{"compound": "film of rhombohedral RbSmSe2(10-14) on cation-ordered rock-salt Li3NbO4(110)", "method": "r²SCAN+rVV10 with HSE06 band edges", "remark": "4f levels left out", "VBO (RbSmSe2 − Li3NbO4) [eV]": 2.74, "CBO (RbSmSe2 − Li3NbO4) [eV]": -0.24}